Simulation summary

When L10 iron platinum (under uniaxial strain of +1% in the [100] direction) is calculated with r2SCAN-L, the calculated bandgap energy is 0.00 eV.
We ran HSEsol on In2B2NSb3 (P3m1) and found that its calculated bandgap energy is 0.00 eV.
When Cu2S (Pn-3m) is calculated with r2SCAN meta-GGA, the calculated bandgap energy is 1.66 eV. In experiments on Cu2S (phase not stated), the band gap is 1.21 eV.
When K2LiIrBr6 (P-3m1) is calculated with GGA-PBEsol, the calculated bandgap energy is 1.57 eV.
When orthorhombic strontium hafnate (SrHfO3) (#63) (+3% biaxial strain in (001), no Poisson relaxation) is calculated with GGA-PBEsol, the calculated bandgap energy is 2.97 eV. Measurements on unstrained SrHfO3 (cubic perovskite, Pm-3m) find a band gap of 6.1 eV.
We ran DFT-LDA on MgTl2O2 (R-3m) and found that its calculated bandgap energy is 0.71 eV.
We ran HSE06 hybrid DFT on MgTiO3 (R32) (on the lattice of MgHfO3) and found that its calculated bandgap energy is 2.97 eV. As measured, unstrained MgTiO3 (R-3) has a band gap of 3.7 eV (298 K).
When Cs3RbPd2Te4 (C2) is calculated with revPBE0, the calculated bandgap energy is 1.93 eV.
When orthorhombic beryllium telluride (BeTe) (#36) is calculated with RS-DDH, the calculated bandgap energy is 3.04 eV. When BeTe (F-43m) is measured, the band gap is 2.8 eV.
When monoclinic ZnMgCd4Se5Te (#8) is calculated with GLLB-SC, the calculated bandgap energy is 1.60 eV.
We ran r2SCAN0 on rhombohedral AgI3 (#166) and found that its calculated bandgap energy is 1.87 eV.
When orthorhombic Pd2Rb3KH4 (#38) (under uniaxial strain of -0.8% in the [010] direction) is calculated with HSE06 hybrid DFT, the calculated bandgap energy is 1.56 eV.
When hexagonal GaAuY (#194) is calculated with DFT-LDA, the calculated bandgap energy is 0.00 eV.
We ran HISS+SOC on hexagonal Cu4PtSr (#187) and found that its calculated bandgap energy is 0.00 eV.
We ran HSE06 hybrid DFT on tetragonal NbTiZr2N4 (#139) and found that its calculated bandgap energy is 0.00 eV.
When Sr3PdAs4 (Immm) is calculated with GGA-PBEsol, the calculated bandgap energy is 0.00 eV.
When tetragonal V2LuLaO8 (#119) (+0.5% isotropic strain within the (001) plane) is calculated with HSE06 hybrid DFT, the calculated bandgap energy is 4.64 eV.
When tetragonal ZrYSb (#139) is calculated with HSE06 hybrid DFT, the calculated bandgap energy is 0.00 eV.
When trigonal Mo3TiZr2N6 (#149) is calculated with HSE06 hybrid DFT, the calculated bandgap energy is 0.00 eV.
When monoclinic Mn3BeSe4 (#8) is calculated with GGA-PBEsol, the calculated bandgap energy is 1.03 eV.
When trigonal WAlYS6 (#149) is calculated with HISS+SOC, the calculated bandgap energy is 0.75 eV.
When rhombohedral K3Rb3TeS2Se3 (#146) is calculated with HSE06 hybrid DFT, the calculated bandgap energy is 1.80 eV.
We ran HSE03 on monoclinic SnLiCsBr4Cl2 (#5) and found that its calculated bandgap energy is 3.11 eV.
We ran mBJ on orthorhombic Cd2Mg2Se3S (#44) and found that its calculated bandgap energy is 1.31 eV.